DFT results

Calculations on monoclinic ScO2 (C2/m) (-1.2% (001) biaxial strain) with HSE12 (remark: doubtful) yield a reciprocal of the direction-averaged inverse hole effective mass of 2.264 m_0.

Calculations on tetragonal IrFe4 (I4/m) (+2.4% (100) biaxial strain) with r2SCAN yield an average DOS within approximately ±0.2 eV of the Fermi level of 0.470 states/eV per atom, a spin polarisation of the electronic states near the Fermi level of -0.07 % and a largest atomic spin magnetic moment of 2.845 μ_B.

Calculations on cubic TaC (-0.8% (001) biaxial strain) with MACE-MPA-0 (machine-learned potential) (remark: without LO-TO splitting) yield a highest Γ-point phonon frequency of 478 1/cm.

With r2SCAN, we obtain for cubic HfSiO4 (F-43m) a lowest optical phonon frequency at Γ (imaginary shown as negative) of 44.19 1/cm, an average electronic part of the relative permittivity of 2.156, a zero-frequency electronic refractive index (directional average) of 1.468 and a birefringence (ne − no) of 0.000. Measurements on HfSiO4 (phase not stated) find an electronic permittivity of 3.8.